Simulation summary

Formula, Space group, System, Method, Surface energy γ of the (111) face with its energetically favored termination [J m⁻²], Work function Φ of the (111) surface (lowest-energy termination) [eV]
IrNi2Hf, "P4/mmm, tetragonal", face: (1 1 1), r2SCAN meta-GGA, 2.39, 4.70